Calculations on the Σ55 (756)[11-2] symmetric tilt grain boundary in bcc Mo with r2SCAN meta-GGA yield a minimum Mo–Mo separation of 2.39 angstrom.